{"formula": "ScPt3Ge", "sg": "P4mm, no. 99", "xc": "GGA-PBEsol", "average volume per atom [A^3/atom]": 18}